First-principles data

trigonal GaAl2Sb2As (space group P3m1, no. 156); PBE; bulk modulus: 52 GPa
trigonal B3SbN2As2 (space group P3m1, no. 156); GFN1-xTB (tight binding); bulk modulus: 133 GPa
orthorhombic Mn3Ni3Ge2 (space group Amm2, no. 38); PET-OMat-S (machine-learned potential); bulk modulus: 93 GPa
cubic YAl3N4 (space group Pm-3m, no. 221); PET-OMAD-S (machine-learned potential); bulk modulus: 210 GPa